First-principles data

compound & space group & method & bulk modulus [GPa] \\
\hline
NaReN$_{2}$ & #166 & r2SCAN meta-GGA & 163 \\
NiAs-type CoSb & P63/mmc & r2SCAN meta-GGA & 146 \\
Na3AgCu2O6 & P-1 & r2SCAN+rVV10 & 76 \\
aluminum thiophosphate (AlPS$_{4}$) & #112 & r2SCAN meta-GGA & 15 \\
NaLiBe2N2 & P-1 & r2SCAN+rVV10 & 89 \\
ScTiVMoC$_{4}$ & #156 & r2SCAN meta-GGA & 268 \\
Rb2Zn3S4 & Ibam & r2SCAN+rVV10 & 36 \\
Cs2SnO3 & Cmcm & r2SCAN meta-GGA & 47 \\